| Crystal | Space group | Case | Theory | Remark | Result |
|---|---|---|---|---|---|
| Cs2Cu3SnF12 | R-3m | - | r²SCAN | has imaginary modes | most negative phonon frequency -27 1/cm; max. phonon frequency 603 1/cm; highest zone-centre LO frequency 599 1/cm |
| cubic perovskite CsSrF$_{3}$ | - | - | r²SCAN | - | formation energy per atom -3.67 eV/atom |
| ZnTeO4 | P2/c | - | r²SCAN | - | max. phonon frequency 816 1/cm; highest zone-centre LO frequency 804 1/cm; average phonon frequency 381 1/cm; Debye temperature from the mean phonon frequency 732 K; largest frequency gap in the phonon band structure 19 1/cm; phonon zero-point energy E$_{ZP}$ 70.9 meV/atom |
| Sb3AsTe6 | P21/m | electrons | HSE06+SOC | - | thermopower S with 1e+18 carriers/cm³ at 900 K -139 μV K⁻¹; thermopower S with 1e+19 carriers/cm³ at 900 K -161 μV K⁻¹; thermopower S with 1e+20 carriers/cm³ at 900 K -146 μV K⁻¹; thermopower S with 1e+21 carriers/cm³ at 900 K -55 μV K⁻¹ |